Computed values

Compound  Case  Method  Remark  Result
one Pt atom on suspended graphene with a H-saturated double vacancy, each of its 4 edge atoms bearing one H  at the minimum-energy position  r2SCAN+rVV10  a lower state that displaces an atom of the sheet isn't counted  vertical distance from the sheet midplane 0.32 Å; atoms-in-molecules (AIM) charge on Pt 0.37 e; Hirshfeld-partitioned spin magnetization on Pt 0.00 Bohr magnetons; total spin moment of the cell 0 Bohr magnetons; nearest-neighbour Pt–H distance 1.80 Å; nearest-neighbour Pt–C distance 2.04 Å
lone K atom on free-standing defective graphene with a two-atom vacancy  where the atom settles on the sheet  r2SCAN+rVV10  this method missed its lab check  vertical distance from the sheet midplane 2.34 Å
single rhenium adatom on suspended monolayer PtSe₂ (1T polytype) without defects  at the transition state for crossing the sheet  r2SCAN+rVV10  -  vertical distance from the sheet midplane 0.07 Å; atoms-in-molecules (AIM) charge on Re 0.97 e; Hirshfeld-partitioned spin magnetization on Re 0.81 Bohr magnetons; total spin moment of the cell 1 Bohr magnetons; nearest-neighbour Re–Se distance 2.35 Å; nearest-neighbour Re–Pt distance 2.47 Å
one Au atom adsorbed on 2% biaxially tensile-strained free-standing pristine monolayer 1H-MoS₂  where the atom settles on the sheet  r2SCAN+rVV10  this method missed its lab check  vertical distance from the sheet midplane 3.81 Å
one Cd atom on unsupported perfect graphene  at the transition state for crossing the sheet  r2SCAN+rVV10  -  vertical distance from the sheet midplane 0.18 Å; atoms-in-molecules (AIM) charge on Cd 0.94 e; Hirshfeld-partitioned spin magnetization on Cd 0.04 Bohr magnetons; total spin moment of the cell 0 Bohr magnetons; nearest-neighbour Cd–C distance 2.02 Å; deformation energy of the sheet 13.79 eV
K adatom on a free-standing 1H-MoSe₂ monolayer with two neighbouring V_Se2 column vacancies, top and bottom Se missing in each  where the atom settles on the sheet  r2SCAN+rVV10  this method missed its lab check  vertical distance from the sheet midplane 3.59 Å
one Al atom on a free-standing trigonal-prismatic (1H) MoSe₂ monolayer lacking one Se atom in the upper face and the Se atom directly beneath it  at the minimum-energy position  r2SCAN+rVV10  -  vertical distance from the sheet midplane 1.60 Å; atoms-in-molecules (AIM) charge on Al 1.24 e; Hirshfeld-partitioned spin magnetization on Al 0.10 Bohr magnetons; total spin moment of the cell 1 Bohr magnetons; nearest-neighbour Al–Mo distance 2.45 Å
single Sn atom on Se-deficient freestanding monolayer 1T-PtSe₂, with a closest pair of Se atoms removed from the top and bottom surfaces  where the atom settles on the sheet  r2SCAN+rVV10  this method missed its lab check  vertical distance from the sheet midplane 1.89 Å
one Mg atom on free-standing monolayer 1T-SnS2 with two S vacancies, one in each face and as close as they can be  at the transition state for passing through  r2SCAN+rVV10  -  vertical distance from the sheet midplane 2.05 Å; atoms-in-molecules (AIM) charge on Mg 1.61 e; Hirshfeld-partitioned spin magnetization on Mg 0.00 Bohr magnetons; total spin moment of the cell 0 Bohr magnetons; nearest-neighbour Mg–S distance 2.45 Å; nearest-neighbour Mg–Sn distance 2.94 Å
Re atom adsorbed on free-standing graphene containing a divacancy with 4 N-for-C substitutions around its edge  at the transition state for crossing the sheet  r2SCAN+rVV10  -  vertical distance from the sheet midplane 0.00 Å; atoms-in-molecules (AIM) charge on Re 1.60 e; Hirshfeld-partitioned spin magnetization on Re 2.62 Bohr magnetons; total spin moment of the cell 3 Bohr magnetons; nearest-neighbour Re–N distance 1.96 Å; deformation energy of the sheet 1.05 eV
single Ag atom on S-deficient freestanding monolayer 1T-HfS₂, with a closest pair of S atoms removed from the top and bottom surfaces  at the transition state for crossing the sheet  r2SCAN+rVV10  -  vertical distance from the sheet midplane 0.06 Å; atoms-in-molecules (AIM) charge on Ag -0.50 e; nearest-neighbour Ag–Hf distance 2.57 Å; nearest-neighbour Ag–S distance 2.63 Å; deformation energy of the sheet 0.65 eV
Hf single atom on freestanding 1H-MoS₂ (monolayer) with a 21.8° tilt grain boundary of 5-7 dislocation cores and Mo-Mo bonds  where the atom settles on the sheet  r2SCAN+rVV10  this method missed its lab check  vertical distance from the sheet midplane 1.92 Å
one Xe atom on free-standing graphene with a ten-atom hole (two fused rings) whose 8 rim atoms each carry one H  in the van der Waals well  r2SCAN+rVV10  -  distance d from the membrane midplane 2.55 Å; in-plane radial distance r from the defect center 0.06 Å; partial charge on Xe (Bader) 0.01 e; shortest guest–sheet Xe–H distance 3.39 Å; shortest guest–sheet Xe–C distance 4.04 Å; maximal single-atom displacement in the host sheet 0.17 Å
one Cs atom on free-standing graphene with a four-atom hole (one C and its three neighbours)  at the transition state for passing through  r2SCAN+rVV10  -  vertical distance from the sheet midplane 0.12 Å; atoms-in-molecules (AIM) charge on Cs 0.90 e; nearest-neighbour Cs–C distance 2.51 Å; deformation energy of the sheet 4.09 eV
one antimony atom on an unsupported, defect-free monolayer of 1H-WS₂  where the atom settles on the sheet  r2SCAN+rVV10  this method missed its lab check  vertical distance from the sheet midplane 4.70 Å
one Ti atom on suspended graphene with a H-saturated double vacancy, each of its 4 edge atoms bearing one H  at the transition state for crossing the sheet  r2SCAN+rVV10  -  vertical distance from the sheet midplane 0.41 Å; atoms-in-molecules (AIM) charge on Ti 1.50 e; Hirshfeld-partitioned spin magnetization on Ti 0.43 Bohr magnetons; total spin moment of the cell 0 Bohr magnetons; nearest-neighbour Ti–C distance 1.99 Å; nearest-neighbour Ti–H distance 2.00 Å
one Mn atom on free-standing monolayer 1H-WS2 with a vacancy of one W and all its six S neighbours  where it lands  r2SCAN+rVV10  this method missed its lab check  vertical distance from the sheet midplane 0.00 Å
single yttrium adatom on suspended monolayer PtSe₂ (1T polytype) without defects  where the atom settles on the sheet  r2SCAN+rVV10  this method missed its lab check  vertical distance from the sheet midplane 1.74 Å
one Ir atom on a free-standing trigonal-prismatic (1H) WSe₂ monolayer lacking one Se atom in the upper face and the Se atom directly beneath it  where the atom settles on the sheet  r2SCAN+rVV10  this method missed its lab check  vertical distance from the sheet midplane 1.84 Å
one Nb atom on free-standing monolayer 1H-MoS2 with one Mo vacancy  where it lands  r2SCAN+rVV10  this method missed its lab check  vertical distance from the sheet midplane 0.00 Å
one Pd atom on free-standing monolayer 1T-PtSe2 with two Se vacancies, one in each face and as close as they can be  at the transition state for passing through  r2SCAN+rVV10  -  vertical distance from the sheet midplane 0.37 Å; atoms-in-molecules (AIM) charge on Pd 0.06 e; Hirshfeld-partitioned spin magnetization on Pd 0.00 Bohr magnetons; total spin moment of the cell 0 Bohr magnetons; nearest-neighbour Pd–Pt distance 2.39 Å; deformation energy of the sheet 1.03 eV
single Hf atom on freestanding graphene with a divacancy reconstructed into three pentagons and three heptagons  where the atom settles on the sheet  r2SCAN+rVV10  this method missed its lab check  vertical distance from the sheet midplane 1.56 Å
single Rh adatom on suspended graphene with a tetravacancy made by removing one C atom and its three neighbours, each of its 6 edge atoms terminated by one H  where the atom settles on the sheet  r2SCAN+rVV10  this method missed its lab check  vertical distance from the sheet midplane 0.73 Å
Y adatom on a free-standing 1H-MoS₂ monolayer with two neighbouring V_S2 column vacancies, top and bottom S missing in each  where the atom settles on the sheet  r2SCAN+rVV10  this method missed its lab check  vertical distance from the sheet midplane 2.39 Å
Cr (single atom) / free-standing 1L h-BN with tetravacancy (1 B + 3 adjacent atoms missing)  where the atom settles on the sheet  r2SCAN+rVV10  this method missed its lab check  vertical distance from the sheet midplane 0.00 Å
one Y atom on free-standing monolayer 1H-MoSe2 with two Se vacancies, one in each face and as close as they can be  at the transition state for passing through  r2SCAN+rVV10  -  vertical distance from the sheet midplane 0.62 Å; atoms-in-molecules (AIM) charge on Y 1.53 e; Hirshfeld-partitioned spin magnetization on Y 0.14 Bohr magnetons; total spin moment of the cell 1 Bohr magnetons; nearest-neighbour Y–Mo distance 2.70 Å; nearest-neighbour Y–Se distance 2.87 Å
Pb adatom on a free-standing 1H-WS₂ monolayer with two neighbouring V_S2 column vacancies, top and bottom S missing in each  at the transition state for crossing the sheet  r2SCAN+rVV10  -  vertical distance from the sheet midplane 0.00 Å; atoms-in-molecules (AIM) charge on Pb -0.18 e; Hirshfeld-partitioned spin magnetization on Pb 0.00 Bohr magnetons; total spin moment of the cell 0 Bohr magnetons; nearest-neighbour Pb–W distance 2.50 Å; deformation energy of the sheet 5.23 eV
single palladium adatom on suspended monolayer TiS₂ (1T polytype) without defects  at the transition state for crossing the sheet  r2SCAN+rVV10  -  vertical distance from the sheet midplane 0.15 Å; atoms-in-molecules (AIM) charge on Pd -0.05 e; Hirshfeld-partitioned spin magnetization on Pd 0.00 Bohr magnetons; total spin moment of the cell 0 Bohr magnetons; nearest-neighbour Pd–S distance 2.29 Å; nearest-neighbour Pd–Ti distance 2.38 Å
single Re atom on a pristine 2D GaS sheet, one monolayer thick and freestanding  where the atom settles on the sheet  r2SCAN+rVV10  this method missed its lab check  vertical distance from the sheet midplane 4.14 Å
one Bi atom on substrate-free graphene with a V_6 hole (one C6 ring removed) and one F attached to each of its 6 rim atoms  where the atom settles on the sheet  r2SCAN+rVV10  this method missed its lab check  vertical distance from the sheet midplane 4.05 Å
single Pb atom on unsupported 1H-phase TaS₂ monolayer with one Ta atom removed  where the atom settles on the sheet  rev-vdW-DF2  the same calculation in r2SCAN+rVV10 missed its lab check  vertical distance from the sheet midplane 2.95 Å
one Mn atom on free-standing pristine graphene  at the transition state for passing through  r2SCAN+rVV10  -  vertical distance from the sheet midplane 0.27 Å; atoms-in-molecules (AIM) charge on Mn 1.16 e; nearest-neighbour Mn–C distance 1.83 Å; deformation energy of the sheet 12.99 eV